rosiaite-type PbSb2O6 by DD-r2SCANH with spin-orbit coupling → DD-r²SCANH Eg(min. direct) − Eg(fundamental) 0.39 eV